First-principles data

wurtzite zinc polonide
functional: PET-MAD-S 1.6 (machine-learned potential)
Debye characteristic temperature from elastic data: 168.8 K

NbAlCo in P6₃/mmc, no. 194, at the lattice parameters of NbRuCo
functional: DFT (r2SCAN)
Debye characteristic temperature from elastic data: 464.6 K

La₄PTe₂O in P2/m, no. 10
functional: DFT-PBEsol
Debye characteristic temperature from elastic data: 271.4 K

Sc₂SnSb in Cmcm, no. 63
functional: DFT (r2SCAN)
Debye characteristic temperature from elastic data: 295.1 K